PtPdCuSn in I-4m2 was studied in HSE06, where its lowest Γ-point phonon frequency excluding acoustic modes (imaginary reported as negative) equals 77.31 1/cm.
Within r²SCAN, 2H delafossite silver aluminate ((11-20) biaxial strain, ε = +0.75%) is found to have a lowest Γ-point phonon frequency excluding acoustic modes (imaginary reported as negative) of 51.87 1/cm, an average ε∞ of 5.327 and a long-wavelength refractive index n∞ averaged over polarisation directions of 2.308.
HgZnS2 in P3m1 was studied in Stillinger-Weber (force field), where its lowest Γ-point phonon frequency excluding acoustic modes (imaginary reported as negative) equals 74.55 1/cm.
Fe2As2O7 in C2/m (in the unit cell of Fe2P2O7) was studied in r²SCAN, where its lowest Γ-point phonon frequency excluding acoustic modes (imaginary reported as negative) equals -199.9 1/cm.
LaFeF6 in Fm-3m ((110) biaxial strain, ε = -1.6%) was studied in CAM-B3LYP, where its lowest Γ-point phonon frequency excluding acoustic modes (imaginary reported as negative) equals -52.29 1/cm.
GeSi4C4Sn in I-4 was studied in PET-OMat-S+D3(BJ) (machine-learned potential), where its lowest Γ-point phonon frequency excluding acoustic modes (imaginary reported as negative) equals 172.6 1/cm, its mean phonon thermal conductivity κph at a temperature of 300 K equals 74.58 W/m-K, its κ_lat ⊥ c at 300 K equals 76.75 W/m-K, its c-axis component of the lattice thermal conductivity tensor at 300 K equals 70.24 W/m-K and its average lattice thermal conductivity of the isotopically pure crystal at 300 K equals 84.68 W/m-K.
Within PBEsol, GaGeO3 in P-31m (-3.6% uniaxial deformation along [11-20]) is found to have a lowest Γ-point phonon frequency excluding acoustic modes (imaginary reported as negative) of 136.3 1/cm, an average ε∞ of 4.075 and a long-wavelength refractive index n∞ averaged over polarisation directions of 2.019.
Within EAM (force field), Ta4Mo3 in I4/mmm is found to have a lowest Γ-point phonon frequency excluding acoustic modes (imaginary reported as negative) of 67.98 1/cm.
Within SevenNet-l3i5 (machine-learned potential), Hf2CB in I4_1/amd is found to have a lowest Γ-point phonon frequency excluding acoustic modes (imaginary reported as negative) of 109.9 1/cm.
Within MACE-MPA-0 (machine-learned potential), Ni3Al2Sn in P-3m1 is found to have a lowest Γ-point phonon frequency excluding acoustic modes (imaginary reported as negative) of 104.3 1/cm.
Within PBEsol, Cu2AlInSe4 in I-4 is found to have a lowest Γ-point phonon frequency excluding acoustic modes (imaginary reported as negative) of 57.95 1/cm, a mean phonon thermal conductivity κph at a temperature of 300 K of 5.892 W/m-K, a κ_lat ⊥ c at 300 K of 5.927 W/m-K, a c-axis component of the lattice thermal conductivity tensor at 300 K of 5.822 W/m-K and an average lattice thermal conductivity of the isotopically pure crystal at 300 K of 5.942 W/m-K.
YNbO4 (yttrium niobate) in F-43m was studied in HSE06, where its lowest Γ-point phonon frequency excluding acoustic modes (imaginary reported as negative) equals 54.92 1/cm.
InGa4Al2Sb7 in R3m was studied in r²SCAN, where its lowest Γ-point phonon frequency excluding acoustic modes (imaginary reported as negative) equals 26.20 1/cm, its mean phonon thermal conductivity κph at a temperature of 300 K equals 18.00 W/m-K and its average lattice thermal conductivity of the isotopically pure crystal at 300 K equals 18.27 W/m-K.
ScAsS2 in P1 was studied in PBEsol, where its lowest Γ-point phonon frequency excluding acoustic modes (imaginary reported as negative) equals 64.53 1/cm.
SrSeF6 in C2/m was studied in PET-MAD-S 1.6 (machine-learned potential) (remark: doubtful: it relaxed to a cell whose proportions differ from the given one's by over 8%), where its lowest Γ-point phonon frequency excluding acoustic modes (imaginary reported as negative) equals -49.16 1/cm.
Within PBEsol, tetragonal strontium carbide in I4/mmm ((110) biaxial strain, ε = +1.2%) is found to have a lowest Γ-point phonon frequency excluding acoustic modes (imaginary reported as negative) of 183.0 1/cm.